Calculated properties

Calculations on a gain peak (mostly the O-H stretch of hydrogen-bonded OH bonded to Si) in the infrared difference spectrum (after less before, reacting groups only, field normal to the surface, 20 cm-1 line width) of the step O-H* + MoOCl4 → O-MoOCl3* + HCl on low-cristobalite SiO₂(101) (single-silanol coverage: 4.9 nm⁻²) (1.6 nm² per periodic cell) with r2SCAN+rVV10 (remark: not checked against measurements; the product may have lower forms) yield an infrared intensity gained (per cell, as that of one line of the same height) of 120 km/mol.